Calculated properties

According to DFT-r2SCAN, TiZr2C2 [#71] (biaxial ε∥ = +1%, (001) plane) has a mean atomic volume of 14.7 Å^3/atom.

At the SevenNet-0 (machine-learned potential) level, Co4Zn3Sn [#139] shows a formation energy of -0.01 eV atom⁻¹.

At the DFT-PBEsol level, FePtPdNi [Pmm2] shows a magnetization M of 1.17 μ_B/atom.

At the DFT-r2SCAN level, Pb3HgZn3S7 [#160] shows a formation energy of -0.57 eV atom⁻¹.

According to DFT-HSE06, InGa5AsSb5 [P3m1] has a theoretical minimum vertical band gap of 0.611 eV.

According to DFT-r2SCAN, WRu2Ni [#123] has a Debye temperature (elastic) of 474.6 K.

According to DFT (LDA), Ba2Sc2O5 [#123] has a theoretical band gap of 1.44 eV.

According to sX-LDA, ordered Ba0.5Sr0.5GaF5 [#5] has a theoretical band gap of 8.40 eV.

According to rigid-ion Morse (force field), Ba2SrZr3O9 [Pmm2] (remark: doubtful; without LO-TO splitting) has a highest optical phonon frequency at Γ of 879 1/cm.

At the DFT-HSE06 level, TaPt3 [Pmmn] (on the lattice of TaAu3) shows a near-Fermi-level density of states (DOS, window half-width ≈ 0.4 eV) of 0.445 states/eV per atom, an isotropic shear modulus μ (Hill approximation) of 53.18 GPa, a Young's modulus E in the Hill approximation of 142.5 GPa, a Hill-averaged Poisson ratio of 0.340, a polycrystalline longitudinal sound velocity of 3.442 km s⁻¹ and a vt (polycrystal) of 1.694 km s⁻¹.

At the SCAN level, L10 VRh shows a near-Fermi-level density of states (DOS, window half-width ≈ 0.2 eV) of 1.038 states/eV per atom and an average Fermi velocity of 4.484 10⁵ m/s.

According to DFT-PBEsol, trigonal potassium fluorogermanate (biaxial ε∥ = +2.4%, (0001) plane) has a lowest optical phonon frequency at Γ (imaginary shown as negative) of 53.26 1/cm, a mean clamped-ion dielectric constant of 2.072, a direction-averaged n(0) of 1.440 and an optical birefringence (extraordinary minus ordinary) of -0.015. Experimentally, unstrained K2GeF6 (P-3m1) has a refractive index of 1.381 (at 589 nm, least principal value).

According to DFT-PBEsol, Mn2Mo3Pt2Ni3 [P4/mmm] has a lowest optical phonon frequency at Γ (imaginary shown as negative) of 56.83 1/cm.

At the DFT-r2SCAN level, CoAl3 [#194] shows a near-Fermi-level density of states (DOS, window half-width ≈ 0.2 eV) of 0.175 states/eV per atom.

At the DFT-PBEsol level, MnFe2B4 [#71] shows a bulk modulus B of 282 GPa.

According to GW (G0W0 from HSE06), Ti3Pt4Bi4 [#121] (biaxial ε∥ = -2%, (100) plane) has a theoretical minimum vertical band gap of 1.383 eV.

According to DFT-HSE06, Cs2NaAsF6 [#225] has a mean atomic volume of 17.9 Å^3/atom.

At the DFT-r2SCAN level, niobia (Nb2O5) [#51] (biaxial ε∥ = +2%, (001) plane) (remark: doubtful) shows an energy relative to the unstrained structure of 12.77 meV per atom.

According to PET-OMat-S (machine-learned potential), HfNb2Si2C5 [P3m1] has a bulk modulus B of 176 GPa.

At the DFT-r2SCAN level, La3Mn2N3P2 [I4/mmm] shows a near-Fermi-level density of states (DOS, window half-width ≈ 0.2 eV) of 0.129 states/eV per atom, a spin polarization near EF of 39.66 % and a maximum site-projected spin moment of 1.974 μ_B.

At the DFT-PBEsol level, NbMnSe5 [#11] (remark: not the ground state) shows a magnetization M of 0.51 μ_B/atom.

According to DFT-HSE06, Ba3Ga2Ge2 [#71] has a near-Fermi-level density of states (DOS, window half-width ≈ 0.2 eV) of 0.282 states/eV per atom, an isotropic shear modulus μ (Hill approximation) of 24.81 GPa, a Young's modulus E in the Hill approximation of 60.40 GPa, a Hill-averaged Poisson ratio of 0.217, a polycrystalline longitudinal sound velocity of 3.612 km s⁻¹ and a vt (polycrystal) of 2.171 km s⁻¹.

According to PET-OMat-S (machine-learned potential), La2NiSb [#62] (under uniaxial strain of -2% in the [001] direction) has a mean atomic volume of 27.6 Å^3/atom.

At the DFT-r2SCAN level, Y3NiAg2 [#123] shows a near-Fermi-level density of states (DOS, window half-width ≈ 0.2 eV) of 0.733 states/eV per atom, an isotropic shear modulus μ (Hill approximation) of 30.78 GPa, a Young's modulus E in the Hill approximation of 81.53 GPa, an elastic constant C11 of 125.5 GPa, an elastic constant C12 of 49.80 GPa and an elastic constant C13 of 57.84 GPa.

According to DFT-r2SCAN, K2AgAuS2 [#187] (P-6m2 site ordering, fraction of unlike pairs = 0%) has a mean atomic volume of 24.8 Å^3/atom.

At the DFT-r2SCAN level, Na2HgMnCl6 [#146] (ferromagnetic configuration) shows a formation energy of -1.52 eV atom⁻¹.

At the vdW-DF2 level, SrFe2Se6 [#162] (remark: doubtful: the cell's symmetry or starting geometry may have kept it from a lower structure) shows a magnetization M of 0.43 μ_B/atom.

According to PET-OMat-S (machine-learned potential), In3GaV4O16 [C2] has a mean atomic volume of 11.2 Å^3/atom.

According to N12-SX, Y4Pd3Pt [#123] has a theoretical band gap of 0.00 eV.

According to MS-B86bl, BaSrHgGe [#215] (remark: doubtful: it includes the strain energy of another functional's geometry) has a formation energy of -0.50 eV atom⁻¹.

According to DFT-HSE06, SrCr2NiF8 [#65] (remark: doubtful: it includes the strain energy of another functional's geometry) has a formation energy of -2.89 eV atom⁻¹.

At the PET-OMAD-S (machine-learned potential) level, ordered Hg0.4Zn0.6S [#160] (under uniaxial strain of -3% in the [1-100] direction) shows a mean atomic volume of 21.3 Å^3/atom.